optB88-vdW gives Hg replacing Ag (site 2 of 2) in PtAgO₂ in P2/m, #10 (1 in 6) (remark: doubtful: it includes the strain energy of another functional's geometry) a substitutional energy of 0.57 eV. r2SCAN+SOC predicts that Ti replacing Ta in rock-salt TaC (1 in 27) has a substitutional energy of -1.15 eV. PET-MAD-S 1.6 (machine-learned potential) gives Se replacing P in V₃P in Pm3̄n, #223 (1 in 8) a substitutional energy of 1.31 eV. hybrid DFT (HSE06) predicts that Hg replacing Al in La₂Ni₄AlP₃ in P4̄m2, #115 (1 in 4) has a substitutional energy of 1.71 eV. r2SCAN+SOC gives Zn replacing Ga in BaPd₃Ga₄ in P4/mmm, #123 (1 in 16) (remark: doubtful: it includes the strain energy of another functional's geometry) a substitutional energy of 0.34 eV. AM05 predicts that In replacing Al in YAlGeO₅ in Pbam, #55 (1 in 4) (remark: doubtful: it includes the strain energy of another functional's geometry) has a substitutional energy of 5.03 eV. DFT (r2SCAN) predicts that As substituting for S in Rb2Cu2STe in Amm2 (1 in 6) has a substitutional energy of 2.17 eV. MACE-MPA-0 (machine-learned potential) predicts that Co replacing Pt in pyrite-type PtP₂ in Pa3̄, #205 (1 in 8) has a substitutional energy of 1.10 eV. optPBE-vdW predicts that I substituting for S (site 5 of 10) in W4MoS10 in R3m (1 in 30) (remark: doubtful: it includes the strain energy of another functional's geometry) has a substitutional energy of 2.01 eV. MACE-MPA-0 (machine-learned potential) gives Fe replacing Nb in TaNbMo₂S₈ in Pmm2, #25 (1 in 4) (remark: doubtful: it includes the strain energy of another functional's geometry) a substitutional energy of 2.12 eV. PET-OMAD-S (machine-learned potential) predicts that Ge replacing Bi in Ga₂SbBi in P4̄m2, #115 (1 in 8) has a substitutional energy of 0.00 eV. DFT (r2SCAN) gives Mg replacing Mn in L10 PtMn (1 in 16) a substitutional energy of -0.23 eV.